At the r2SCAN meta-GGA level, monoclinic Al$_2$TaNbO$_8$ (Cm) shows an average bond length from Al to its 6 closest atoms of 1.911 Å.